{"formula": "tetragonal Al1 Co1 Ir1 Ti1", "sg": "P4mm, tetragonal", "xc": "rVV10", "D(E) averaged from about 0.4 eV below to about 0.4 eV above E_F [states/eV per atom]": 0.807}
{"formula": "tetragonal Cu1 In3 Pd4", "sg": "P4/mmm, tetragonal", "case": "platinum dopant on a palladium site (PtPd) (8-fold site), site fraction 1/16", "xc": "TM", "D(E) averaged from about 0.4 eV below to about 0.4 eV above E_F [states/eV per atom]": 0.337}